When cubic Sc4PN3 (Pm-3m, cubic) is calculated with HSE06 (remark: doubtful: the cell and its end members may not have kept one structure), the energy of mixing from ScN and ScP in the Fm-3m structure is 391.9 meV/atom. We ran r2SCAN on tetragonal Sc2PN (P4/mmm, tetragonal) (remark: doubtful: the cell and its end members may not have kept one structure) and found that its energy of mixing from ScN and ScP in the Fm-3m structure is 433.0 meV/atom.